DD-PBE0 + transition-state theory with r2SCAN prefactors gives interstitial H in amorphous In-W oxide (In:W = 14:1) (remark: a learned potential made the glass; the activation energy is too high, to judge by measurements on In-Ga-Zn oxides) a standard deviation over samples of E$_{a}$ for defect diffusion, charge state +1, T from 100 to 400 °C of 0.19 eV.